Crystal & System & Theory & Remark & Result \\
\hline
BF3 on θ = 0.25 ML O (fcc hollows, 2×2) on Ir(111) & coverage 0.98 per nm², intact & r2SCAN+rVV10 & a bond of the surface opens & adsorbate net charge from Bader analysis 0.05 e; ΔΦ_ads 0.96 eV \\
atomic H on Cp-precovered Ru(0001) (1.9 Cp/nm²) & 1.59 nm² cell & rev-vdW-DF2 & - & q_ads (Bader) -0.28 e; work-function difference between the surface with and without the adsorbate 0.00 eV; top harmonic vibrational frequency of the adsorbed species 1095 cm⁻¹ \\
3-hexyne adsorbed on Mo(110), with half a layer of O in threefold hollows (2×1) & coverage 0.89 per nm², intact & r2SCAN+rVV10 & a bond of the surface opens & adsorbate net charge from Bader analysis -0.89 e; ΔΦ_ads -0.61 eV \\
acetic acid adsorbed on α-cristobalite SiO2(101) with 4.9 Si-CH3 per nm² & coverage 0.61 per nm², intact & r2SCAN+rVV10 & - & adsorbate net charge from Bader analysis -0.03 e; shift in the local vacuum level above the surface upon adsorption -0.05 eV \\
SiMe4 adsorbed on bare Si(100), with buckled dimers (p(2×2)) & coverage 0.85 per nm², intact & r2SCAN+rVV10 & - & adsorbate net charge from Bader analysis -0.01 e; shift in the local vacuum level above the surface upon adsorption -0.29 eV \\
B atom adsorbed on the Rh(211) surface & - & rev-vdW-DF2 & - & q_ads (Bader) 0.22 e; ΔΦ_ads at an area of 1.07 nm² per adsorbate 0.05 eV; top harmonic vibrational frequency of the adsorbed species 568 cm⁻¹ \\